Computed values

HfTiSi in No. 189 by r2SCAN → unscreened plasma energy of free electrons 2.79 eV, least unscreened plasma energy over polarisations 1.90 eV, lowest plasmon 18.42 eV, plasmonic quality −ε1/ε2 at 633 nm 0.11, sunlight absorbed by an opaque piece 45 %, daylight through a 10 nm film 30 %
MgRh2Si in Fm-3m by r2SCAN → unscreened plasma energy of free electrons 4.67 eV, lowest plasmon 19.63 eV, sunlight absorbed by an opaque piece 49 %, daylight through a 10 nm film 31 %, mean interband ε2 from 800 to 2500 nm 20